Simulation summary

Task: estimate the DFT-LDA result for a (001) superlattice of perovskite SrTiO3 and SrZrO3 (1 and 3 cation planes in turn, stress-free) (remark: not checked against measurements).
Answer: ΔE$_f$ w.r.t. 0.25 SrTiO$_3$ + 0.75 SrZrO$_3$ (both perovskite) 59.0 meV per formula unit